Computed values

r²SCAN run on tetragonal FeNi6 (100) in I4/mmm, tetragonal, 4.9 Å thick film (remark: doubtful: the cells may differ in a second way, such as a distortion that only some of them made, so their differences needn't come from the stated change) finished: work function Φ = 4.28 eV